Calculated properties

When aqueous scission of the Si-Si bond in SiHF-Si by F⁻ together with NH₄⁺ on the edge of a 10-atom silicon cage terminated with H, a cluster model of Si (100) (reactants plus 3 explicit H2O, preformed etchant complex conc. 1 M, associative mechanism) is calculated with r²SCAN-D4/SMD//B3LYP-D4 (remark: this method missed its lab check; no saddle was found, so a constrained structure stands in for it), the relative Gibbs energy of TS1 (Si-F formation, 25 °C, separated reactants taken as zero) is 29.4 kJ mol⁻¹. When the bond-breaking step H₂O* → OH* + H* on chlorine-precovered iridium (111), 7.8 Cl nm⁻² (lateral cell area: 1.03 nm²) is calculated with rev-vdW-DF2 (remark: the layer rearranges into a higher form than its reference, and a lower one may exist; the search may have missed a lower arrangement of the layer), the O-H bond length in the transition state (breaking bond) is 1.64 Å, the magnitude of the imaginary vibrational wavenumber at the saddle point, slab kept rigid is 171 1/cm, the Q_ads^TS (Bader, net) is -0.20 e and the zero-point energy correction to the forward activation energy is -0.16 eV.